Simulation summary

Compound, System, Method, Remark, Result
amorphous indium zinc oxide with an atomic In:Zn ratio of 5:1, "In atom (bonded to 6 O; 3.20 Å from the defect) at an O vacancy holding two H (charge +2; as one H on metal and a hydroxyl; the missing O was bonded to 4 In and 1 Zn; nearest metals Zn at 2.0 Å, In at 2.3 Å, In at 2.6 Å, In at 2.7 Å and In at 2.8 Å)", LAK on r2SCAN geometries, "such values missed their lab check, which had only other elements; a learned potential made the glass", quadrupole coupling C_Q of ¹¹⁵In -164 MHz
a-InGaZnO4 at a low density of 5.53 g/cm³, "In atom (bonded to 6 O; 2.95 Å from the defect) at an O vacancy holding two H (charge +2; as one H on metal and a hydroxyl; the missing O was bonded to 3 In and 1 Ga; nearest metals Ga at 1.9 Å, In at 2.3 Å, In at 2.4 Å, In at 2.6 Å and In at 3.5 Å)", HSE06 on r2SCAN geometries, "such values missed their lab check, which had only other elements; a learned potential made the glass; includes a lasting rearrangement of the glass", quadrupole coupling C_Q of ¹¹⁵In -85 MHz
amorphous In-Ga-Zn oxide (In:Ga:Zn = 4:1:1), "In atom (bonded to 5 O and 1 H; to 5 O without the defect; 2.23 Å from the defect) at an O vacancy holding one H (charge -1; as H on metal; the missing O was bonded to 4 In; nearest metals In at 1.8 Å, In at 2.0 Å, In at 2.6 Å, In at 2.8 Å and In at 3.4 Å)", r²SCAN, "such values missed their lab check, which had only other elements; a learned potential made the glass; it may ionize in a larger cell; metals trap two of the electrons, and in HSE06 such forms are almost never as stable as charge +1", quadrupole coupling C_Q of ¹¹⁵In -208 MHz; field-gradient asymmetry η 0.79
amorphous indium gallium oxide with an atomic In:Ga ratio of 1:1, "In atom (bonded to 5 O; 3.95 Å from the defect) at interstitial H (charge -1; as H on metal; nearest metals In at 1.8 Å, Ga at 2.3 Å, Ga at 2.9 Å, In at 3.0 Å and Ga at 3.2 Å)", HSE06 on r2SCAN geometries, "such values missed their lab check, which had only other elements; a learned potential made the glass; usually not the lowest form at this charge", quadrupole coupling C_Q of ¹¹⁵In 191 MHz